Calculated properties

1. LaMnCoGe [R3m]: DFT-r2SCAN (remark: doubtful: it includes the strain energy of another functional's geometry) ΔE_mix vs. R-3m LaCo2Ge and R-3m LaMn2Ge -167.0 meV per atom